- Pt3Ti (space group Pm-3m), slip by 1/6[11-2] on (111), between atomic planes 2.26 Å apart: LDA on r2SCAN geometries (remark: not checked against measurements; the energy rises all the way to the end) unstable stacking energy, atoms relaxed only perpendicular to the fault plane 607 mJ/m²
- PtAl2 (space group Fm-3m), slip by [100] on (001), between atomic planes 1.48 Å apart: LDA on r2SCAN geometries (remark: not checked against measurements) unstable stacking energy, atoms relaxed only perpendicular to the fault plane 1303 mJ/m²